First-principles data

## Bi3YO4Se2 (#38), (001) in-plane biaxial strain of -1%
PET-MAD-S 1.6 (machine-learned potential) results
energy relative to the unstrained cell: 2.486 meV/atom
mean in-plane stress, positive in tension: -2.203 GPa

## ScSbSe3 (#11)
TASK results
hole mass (harmonic mean over directions): 0.611 m_e

## MgTiPtCu (F-43m)
r²SCAN results
phonon-limited resistivity at 300 K: 39.0 μΩ cm

## Sn2CuSb (#166), in the unit cell of AuSn2Sb
DFT-LDA results
calculated band gap: 0.00 eV

## Ta4Te5Se3 (Cm)
rVV10 results
formation energy: -0.40 eV per atom

## Nb3V2N5 (#187), in the unit cell of Ta2Nb3N5
DFT-LDA results
density of states within about 0.2 eV of the Fermi level: 0.174 states/eV per atom

## Eu2FeH6 (Fm-3m), +0.5% biaxial strain in the (001) plane
GGA-PBEsol results
magnetic moment: 1.56 μB per atom

## Al2Si2S3O3 (#1)
HSE06+BSE results
refractive index at 589 nm with excitons: 2.425

## Al3InSb2As2 (#160)
DFT-LDA results
calculated smallest direct gap: 0.197 eV

## Ga3PAs2 (P3m1), +0.5% uniaxial strain along [0001]
MACE-MPA-0+D3(BJ) (machine-learned potential) results
energy relative to the unstrained cell: 0.216 meV/atom
uniaxial stress, positive in tension: 0.630 GPa

## InHf4ZnC2 (#187), in the unit cell of MgHf4InC2
HISS results
calculated band gap: 0.00 eV

## Ru3Ti2Nb (#123), in the unit cell of ZrTi2Ru3
OFR2 results
density of states within about 0.2 eV of the Fermi level: 0.625 states/eV per atom

## PdBaAs2 (#63)
optB88-vdW results
density of states within about 0.2 eV of the Fermi level: 0.370 states/eV per atom

## ZrTi3Cu4 (P4mm), on the lattice of ZrTi3Au4
HISS results
calculated band gap: 0.00 eV

## CdAg2SiSSe3 (#8)
GGA-PBEsol results
bulk modulus: 59 GPa

## Zn2Cd4Ca (#139)
GGA-PBEsol results
bulk modulus: 59 GPa

## AlCo2Ge (#123), in the unit cell of Co2AlSi
GAM results
magnetic moment: 0.30 μB per atom

## Al3NiCo2 (#123)
EAM (force field) results
volume: 13.1 Å³ per atom

## GaLiSbH (#156)
DD-RSH-CAM results
calculated smallest direct gap: 2.099 eV

## Ti3WC4 (#38)
PET-OMAD-S (machine-learned potential) results
shear modulus (Hill average): 56.47 GPa
Young's modulus (Hill average): 153.5 GPa
Poisson's ratio (Hill average): 0.359
longitudinal speed of sound in a polycrystal: 6.500 km/s
transverse speed of sound in a polycrystal: 3.047 km/s
elastic Debye temperature: 436.4 K

## Mg2GeSe4 (Fd-3m), at 3 GPa
PET-MAD-S 1.6 (machine-learned potential) results
lowest optical phonon at the zone centre (negative if imaginary): 63.17 cm⁻¹

## zinc-blende SiGe (#216), (111) in-plane biaxial strain of +0.5%
WC results
energy relative to the unstrained cell: 0.652 meV/atom
mean in-plane stress, positive in tension: 0.956 GPa

## Mg2SeCl2 (P-3m1)
RS-DDH results
calculated smallest direct gap: 4.925 eV

## AlCd2LiO4 (#121), in the unit cell of LiZn2AlO4
GGA-PBEsol results
static dielectric constant: 7.5